With r²SCAN+rVV10, we obtain for triclinic C11H13N3O9Zn [P-1, no. 2] an electron effective mass in a direction tilted 7 degrees from the a axis of 3.5 mₑ and an electron mass 8° off the ab-plane normal of 13 mₑ.

Calculations on Hf3SnB [Cmcm] with DFT-r2SCAN yield an ε″ (interband, 3 eV) of 13 and an ε″ (interband, 5 eV) of 10.

With DFT-r2SCAN, we obtain for cubic Rb2PaWO6 [Fm-3m, no. 225] a Pa spin moment magnitude (with SOC) of 0.16 μB, a W spin moment magnitude (with SOC) of 0.34 μB and a total spin magnetization with SOC of 0.92 μB per formula unit.

With DFT-r2SCAN, we obtain for monoclinic PbCeCuS4 [P21/m, no. 11] an E_form of -1.12 eV/atom.